crystal  system  method  remark  maximum harmonic wavenumber ν̃_max of the defect atoms, host held fixed [cm⁻¹]  net charge on that N (Bader partitioning) [e]
one N atom replacing one O atom in a-InGaZnO4 at a reduced density of 5.24 g/cm³  charge -1, as a nitride ion, with N bonded to Ga at 1.85 Å, In at 2.12 Å, In at 2.14 Å  r²SCAN  a learned potential made the glass  708  -1.53